DFT results

a Pca2_1 HfO2 (010) slab in vacuum (4 cation layers) (polar axis c, bare) was studied in r2SCAN+rVV10 (remark: not checked against measurements; it may have no barrier to the lower form; only metastable; the k-mesh can miss a band edge), where its ionization energy averaged over both surfaces equals 7.45 eV, its E_vac − E_CBM averaged over both faces equals 3.14 eV and its theoretical bandgap energy (counting any surface states) equals 4.31 eV. Within r2SCAN, an O atom (bonded to 1 In and 2 Ga at 1.84 to 2.12 Å) in non-crystalline InGaZnO4 (defect-free, quenched sample 8) (remark: such values missed their lab check; a learned potential made the glass) is found to have a nuclear quadrupole coupling constant C_Q of ¹⁷O of -4.01 MHz and an EFG asymmetry parameter η of 0.87. Within HSE06-D3(BJ)//r2SCAN+rVV10, the reaction Hf-O-H* + SiH3(NiPr2) → Hf-O-SiH3* + HNiPr2 (next cycle's ligand exchange; following O-H* + HfCl4 → O-HfCl3* + HCl and then O-HfCl3* + H2O → O-HfCl2(OH)* + HCl and then O-HfCl2(OH)* + H2O → O-HfCl(OH)2* + HCl and then O-HfCl(OH)2* + H2O → O-Hf(OH)3* + HCl; the grafted Hf is bonded to one O and one OH of the surface) on α-cristobalite SiO2(101) with 4.9 Q3 silanols (single Si-OH) per nm² (1.63 nm² cell) (remark: not checked against measurements) is found to have an adsorption energy before reaction, E(adsorbed) − E(separated) of -0.85 eV, a reaction energy from separated reactants to separated products of -0.73 eV, an energy of reaction from isolated reactants to isolated products, at the best site identified of -0.84 eV, a reaction energy excluding product desorption (separated reactants to adsorbed products) of -1.49 eV and a desorption energy of the volatile product of 0.75 eV. The reaction GeCl2(g) + Cl* → GeCl3* (insertion in a surface bond) at a surface Si atom on Si(110):Cl (1.25 nm² cell) was studied in transition-state theory on r2SCAN+rVV10 (remark: not checked against measurements; includes the strain of a crowded layer), where its log₁₀ of the rate of crossing the barrier from the gas, per free site, in s⁻¹, at p = 1 Torr and T = 400 °C equals -10.8, its log₁₀ of the rate of crossing the barrier from the gas, per free site, in s⁻¹, at p = 1 Torr and T = 600 °C equals -8.0, its log₁₀ of the rate of crossing the barrier from the gas, per free site, in s⁻¹, at p = 1 Torr and T = 800 °C equals -6.2, its log₁₀ of the rate of crossing the barrier from the gas, per free site, in s⁻¹, at p = 1 Torr and T = 1000 °C equals -5.0, its log₁₀ of the first-order rate constant for reaction from the adsorbed state, in s⁻¹, at 400 °C equals -2.6 and its log₁₀ of the first-order rate constant for reaction from the adsorbed state, in s⁻¹, at 600 °C equals 0.7. Within rev-vdW-DF2, the reaction SiOH* → OH* + Si* on Ru(10-15) is found to have a transition-state O–Si bond length for the bond being broken of 2.56 Å, a transition-state imaginary-mode wavenumber with immobile slab atoms, sign dropped of 180 cm-1, a net QTAIM charge on the adsorbate in the transition state of -0.04 e and a ΔE_ZPE‡ for the forward reaction of -0.03 eV.